{"formula": "Pt2SSe3", "sg": "P2/m", "xc": "DFT-PBE", "remark": "doubtful: it includes the strain energy of another functional's geometry", "formation energy from the elements [eV per atom]": -0.3}
{"formula": "ordered Y2In2Al0.5Ga0.5N5", "sg": "Pm", "xc": "DFT-r2SCAN", "remark": "doubtful: it includes the strain energy of another functional's geometry", "formation energy from the elements [eV per atom]": -0.8}
{"formula": "Na2Cd2CTe", "sg": "Pmm2", "xc": "DFT (LDA)", "remark": "doubtful: it includes the strain energy of another functional's geometry", "formation energy from the elements [eV per atom]": 0.3}
{"formula": "CsCu3S2 (cesium copper sulfide)", "sg": "P-3m1", "xc": "PET-OMAD-S (machine-learned potential)", "formation energy from the elements [eV per atom]": -0.5}
{"formula": "ordered TaZr0.5Ti0.5O4", "sg": "Pmm2", "xc": "DFT-PBEsol", "formation energy from the elements [eV per atom]": -2.9}
{"formula": "SrLaAlO4 (strontium lanthanum aluminate)", "sg": "I4mm", "xc": "r2SCAN+rVV10", "formation energy from the elements [eV per atom]": -3.6}
{"formula": "KNbS3 (potassium niobium sulfide)", "sg": "R3m", "xc": "DFT-r2SCAN", "formation energy from the elements [eV per atom]": -1.2}
{"formula": "TaWMo2Se8 (tantalum tungsten molybdenum selenide)", "sg": "Pmm2", "xc": "optB88-vdW", "remark": "doubtful: it includes the strain energy of another functional's geometry", "formation energy from the elements [eV per atom]": -0.6}
{"formula": "HfNbV2O8 (hafnium niobium vanadium oxide)", "sg": "P2", "xc": "RPBE", "formation energy from the elements [eV per atom]": -2.6}
{"formula": "Zn3S2Se", "sg": "P3m1", "case": "P3m1 order with 17% unlike pairs", "xc": "WC", "formation energy from the elements [eV per atom]": -0.7}
{"formula": "CeTi2Si2Sb", "sg": "P4mm", "xc": "DFT-PBE", "formation energy from the elements [eV per atom]": -0.4}
{"formula": "CuBiSe2 (copper bismuth selenide)", "sg": "R3m", "experiment": "CuBiSe2 (phase not stated): formation enthalpy = -105.9 kJ/mol, or -0.2744 eV/atom (298 K, EMF)", "xc": "DFT-PBEsol", "remark": "doubtful: it includes the strain energy of another functional's geometry", "formation energy from the elements [eV per atom]": -0.1}
{"formula": "ordered Mg0.25Cd0.5Zn0.25O", "sg": "P3m1", "xc": "DFT-PBEsol", "formation energy from the elements [eV per atom]": -1.5}
{"formula": "Sr2HfSnO6 (strontium hafnium tin oxide)", "sg": "Fm-3m", "xc": "revPBE", "formation energy from the elements [eV per atom]": -2.6}
{"formula": "TaNb5P6", "sg": "Pmm2", "xc": "DFT-PBE", "remark": "doubtful: it includes the strain energy of another functional's geometry", "formation energy from the elements [eV per atom]": -1.0}
{"formula": "ordered Sr0.5Ca0.5CdO2", "sg": "P4/mmm", "xc": "DFT-PBE", "formation energy from the elements [eV per atom]": -1.8}